{"formula": "Co2PtNi2", "case": "slab cut parallel to the (110) plane, ≈7-Å-thick layer, indices in the ordered crystal's lattice basis", "xc": "BEEF-vdW", "WF [eV]": 5.2}
{"formula": "La2PtPd", "sg": "R-3m", "case": "(11-20) face, 8.4-Å-thick slab", "xc": "r2SCAN+SOC", "WF [eV]": 3.2}
{"formula": "NiCuZnAl", "sg": "P4mm", "case": "(110) face, 4.1-Å-thick slab", "xc": "HSE06 hybrid DFT", "WF [eV]": 4.5}
{"formula": "In3BiSe", "sg": "P21/m", "case": "(100) face, 13.0-Å-thick slab", "xc": "r2SCAN meta-GGA", "remark": "doubtful", "WF [eV]": 4.6}